Within rev-vdW-DF2, the reaction Mo((CH3)3CN)2Cl2* + O* → Mo(CH3C(CH2)(CH3)N)((CH3)3CN)Cl2* + OH* on Mo(110) precovered with 9.1 O per nm² (1.75 nm² cell) (remark: this method missed its lab check on clean surfaces' barriers; the clean surface's cell may differ in width) is found to have a ΔEa,app (covered − clean), with gas-phase reference states of 2.28 eV.